DFT (PBEsol) predicts that an isolated [100] wire in vacuum, 0.78 nm in diameter, of cubic CoAl in #221 (Al₆Co₆ per period, 12 atoms in total) has a bond deficit of the ideal cut normalised to the bulk bond count (r_cut = 2.93 Å) of 31 % and a share of atoms with fewer nearest neighbours than in the bulk (ideal cut) of 83 %.
r2SCAN meta-GGA gives a free-standing 0.44 nm diameter [10-10] nanowire of MoP in P-6m2 (6 atoms per repeat, as Mo3P3) a bond deficit of the ideal cut normalised to the bulk bond count (r_cut = 2.94 Å) of 56 % and a share of atoms with fewer nearest neighbours than in the bulk (ideal cut) of 100 %.
r2SCAN meta-GGA gives an isolated [110] wire in vacuum, 0.47 nm in diameter, of tetragonal TiAl in #123 (indices of the four-atom cell, 3 atoms per repeat, as Al2Ti) a bond deficit of the ideal cut normalised to the bulk bond count (r_cut = 3.37 Å) of 56 % and a share of atoms with fewer nearest neighbours than in the bulk (ideal cut) of 100 %.
r2SCAN meta-GGA gives an isolated [100] wire in vacuum, 0.96 nm in diameter, of cubic TiN in #225 (Ti₁₆N₁₆ per period, 32 atoms in total) a bond deficit of the ideal cut normalised to the bulk bond count (r_cut = 2.54 Å) of 17 % and a share of atoms with fewer nearest neighbours than in the bulk (ideal cut) of 75 %.